First-principles data

When CsRbNaAs in P63mc (at a pressure of 1 GPa) is calculated with r2SCAN (remark: doubtful: two programs disagree under PBEsol), the directionally averaged hole effective mass (harmonic mean) is 1.176 mₑ.
When InSc2Ni in P4/mmm is calculated with AM05, the electronic density of states near the Fermi level (within about 0.2 eV) is 0.619 states/eV per atom and the average Fermi velocity is 4.314 10⁵ m/s.
We ran r2SCAN on Pt3Ni4Ge4 in P3m1 (ε_[0001] = +2.4%, uniaxial) and found that its lattice constant a is 3.926 angstrom, its cell length c is 11.78 angstrom, its ρ is 11.73 g/cc, its avg. NN distance r_NN is 2.398 angstrom, its shortest bond length from Pt to its first coordination sphere is 2.427 angstrom and its d_max from Pt to its first coordination shell is 2.947 angstrom.
We ran PBEsol on Pd6Se in R-3m (ε_[1-100] = -1%, uniaxial) and found that its cell volume per atom is 14.9 Å³/atom.